DFT results

compound; case; theory; remark; result
a-InGaZnO (In:Ga:Zn = 5:1:6); "O atom (bonded to 1 Ga and 3 Zn; 3.50 Å from the defect) at an O vacancy (charge 0; the missing O was bonded to 2 In and 2 Zn; nearest metals In at 1.6 Å, Zn at 1.8 Å, Zn at 2.1 Å, In at 2.3 Å and Ga at 3.7 Å)"; r2SCAN; "such values missed their lab check; a learned potential made the glass"; "¹⁷O NMR quadrupolar coupling parameter C_Q -2.36 MHz; quadrupolar asymmetry parameter η_Q 0.73"
a-InGaZnO (In:Ga:Zn = 3:2:1); "O atom (bonded to 3 In and 1 Zn; 3.94 Å from the defect) at an O vacancy holding two H (charge +2; as one H on metal and a hydroxyl; the missing O was bonded to 2 In and 1 Zn; nearest metals In at 1.9 Å, Zn at 2.3 Å, In at 2.6 Å, Ga at 2.9 Å and Ga at 3.3 Å)"; r2SCAN; "such values missed their lab check; a learned potential made the glass"; "¹⁷O NMR quadrupolar coupling parameter C_Q 3.10 MHz; quadrupolar asymmetry parameter η_Q 0.15"
a-InGaZnO (In:Ga:Zn = 1:2:1); "O atom (bonded to 2 In and 2 Ga; to 2 In and 1 Ga without the defect; 1.76 Å from the defect) at interstitial H (charge -1; as a hydroxyl; nearest metals In at 2.5 Å, In at 2.6 Å, In at 2.6 Å, Ga at 2.9 Å and In at 3.0 Å)"; LAK on r2SCAN geometries; "such values missed their lab check; a learned potential made the glass; it may ionize in a larger cell; metals trap two of the electrons, and in HSE06 such forms are almost never as stable as charge +1; includes a lasting rearrangement of the glass; the sign means little, as η is near 1"; ¹⁷O NMR quadrupolar coupling parameter C_Q 1.90 MHz
a-InGaZnO (In:Ga:Zn = 1:3:2); "O atom (bonded to 1 In, 1 Ga and 1 Zn; 3.29 Å from the defect) at an O vacancy holding two H (charge +2; as one H on metal and a hydroxyl; the missing O was bonded to 1 In, 1 Ga and 2 Zn; nearest metals Ga at 1.7 Å, Zn at 2.1 Å, Zn at 2.3 Å, In at 2.8 Å and Ga at 3.5 Å)"; r2SCAN; "such values missed their lab check; a learned potential made the glass"; "¹⁷O NMR quadrupolar coupling parameter C_Q 5.14 MHz; quadrupolar asymmetry parameter η_Q 0.51"
a-InGaZnO (In:Ga:Zn = 2:2:1); "O atom (bonded to 2 Ga and 1 Zn; 2.63 Å from the defect) at interstitial H (charge +1; as a hydroxyl; nearest metals Ga at 2.3 Å, Ga at 2.4 Å, Ga at 2.6 Å, Zn at 2.7 Å and In at 2.7 Å)"; HSE06 on r2SCAN geometries; "such values missed their lab check; a learned potential made the glass"; ¹⁷O NMR quadrupolar coupling parameter C_Q 5.08 MHz
a-InGaZnO (In:Ga:Zn = 4:1:1); "O atom (bonded to 3 In and 1 Zn; 3.67 Å from the defect) at an O vacancy holding one H (charge +1; as H on metal; the missing O was bonded to 2 In, 1 Ga and 1 Zn; nearest metals In at 2.1 Å, Ga at 2.1 Å, In at 2.2 Å, Zn at 2.4 Å and Zn at 3.4 Å)"; r2SCAN; "such values missed their lab check; a learned potential made the glass"; "¹⁷O NMR quadrupolar coupling parameter C_Q -2.69 MHz; quadrupolar asymmetry parameter η_Q 0.77"
InGaZnO4 with an amorphous structure; "O atom (bonded to 2 Ga and 1 Zn; 3.04 Å from the defect) at interstitial H (charge -1; as H on metal; nearest metals Zn at 1.8 Å, In at 2.0 Å, Ga at 2.8 Å, Ga at 3.1 Å and In at 3.2 Å)"; HSE06 on r2SCAN geometries; "such values missed their lab check; a learned potential made the glass; usually not the lowest form at this charge"; ¹⁷O NMR quadrupolar coupling parameter C_Q 6.01 MHz
amorphous oxide of In and Zn in the atomic ratio 1:3; "O atom (bonded to 1 In and 3 Zn; 2.96 Å from the defect) at an O vacancy holding one H (charge -1; as H on metal; the missing O was bonded to 1 In and 3 Zn; nearest metals Zn at 1.5 Å, Zn at 2.0 Å, Zn at 2.1 Å, In at 2.1 Å and In at 3.5 Å)"; HSE06 on r2SCAN geometries; "such values missed their lab check; a learned potential made the glass; it may ionize in a larger cell; metals trap two of the electrons, and in HSE06 such forms are almost never as stable as charge +1"; ¹⁷O NMR quadrupolar coupling parameter C_Q -2.71 MHz
amorphous In-Zn oxide (In:Zn = 1:2); "O atom (bonded to 4 Zn; 3.38 Å from the defect) at an O vacancy (charge 0; the missing O was bonded to 1 In and 3 Zn; nearest metals In at 1.3 Å, Zn at 1.7 Å, Zn at 2.4 Å, Zn at 2.6 Å and Zn at 3.5 Å)"; HSE06 on r2SCAN geometries; "such values missed their lab check; a learned potential made the glass"; ¹⁷O NMR quadrupolar coupling parameter C_Q 2.82 MHz
amorphous In-Ga-Zn oxide (In:Ga:Zn = 10:1:1); O atom (bonded to 2 In and 1 Ga at 1.88 to 2.07 Å), defect-free, quenched sample 4; r2SCAN; "such values missed their lab check; a learned potential made the glass"; "¹⁷O NMR quadrupolar coupling parameter C_Q 6.28 MHz; quadrupolar asymmetry parameter η_Q 0.33"
Ga2O3 with an amorphous structure; "O atom (bonded to 3 Ga; 3.54 Å from the defect) at interstitial H (charge +1; as a hydroxyl; nearest metals Ga at 2.3 Å, Ga at 2.3 Å, Ga at 2.8 Å, Ga at 2.8 Å and Ga at 3.2 Å)"; r2SCAN; "such values missed their lab check; a learned potential made the glass"; "¹⁷O NMR quadrupolar coupling parameter C_Q 6.35 MHz; quadrupolar asymmetry parameter η_Q 0.37"
a-InGaZnO (In:Ga:Zn = 5:1:3); "O atom (bonded to 3 In and 1 Zn; 3.17 Å from the defect) at an O vacancy holding two H (charge +2; as one H on metal and a hydroxyl; the missing O was bonded to 3 In and 1 Zn; nearest metals In at 2.0 Å, In at 2.5 Å, In at 2.6 Å, Zn at 2.6 Å and In at 3.6 Å)"; r2SCAN; "such values missed their lab check; a learned potential made the glass"; "¹⁷O NMR quadrupolar coupling parameter C_Q 2.13 MHz; quadrupolar asymmetry parameter η_Q 0.03"
a-InGaZnO (In:Ga:Zn = 1:4:1); O atom (bonded to 3 Ga at 1.86 to 1.90 Å), defect-free, quenched sample 1; r2SCAN with semicore states; "such values missed their lab check; a learned potential made the glass"; ¹⁷O NMR quadrupolar coupling parameter C_Q 5.27 MHz
amorphous oxide of In and Zn in the atomic ratio 1:1; O atom (bonded to 3 In at 2.03 to 2.11 Å), defect-free, quenched sample 4; LAK on r2SCAN geometries; "such values missed their lab check; a learned potential made the glass"; ¹⁷O NMR quadrupolar coupling parameter C_Q 4.71 MHz
a-InGaZnO (In:Ga:Zn = 3:1:2); "O atom (bonded to 4 In; 2.64 Å from the defect) at interstitial H (charge -1; as H on metal; nearest metals In at 1.8 Å, In at 2.0 Å, In at 2.8 Å, In at 3.0 Å and In at 3.4 Å)"; LAK on r2SCAN geometries; "such values missed their lab check; a learned potential made the glass; usually not the lowest form at this charge; includes a lasting rearrangement of the glass"; ¹⁷O NMR quadrupolar coupling parameter C_Q -1.00 MHz
amorphous oxide of In and Zn in the atomic ratio 1:5; "O atom (bonded to 4 Zn; 3.28 Å from the defect) at an O vacancy holding one H (charge +1; as H on metal; the missing O was bonded to 1 In and 4 Zn; nearest metals Zn at 1.8 Å, Zn at 2.2 Å, In at 2.2 Å, Zn at 2.6 Å and Zn at 2.7 Å)"; LAK on r2SCAN geometries; "such values missed their lab check; a learned potential made the glass"; ¹⁷O NMR quadrupolar coupling parameter C_Q -2.31 MHz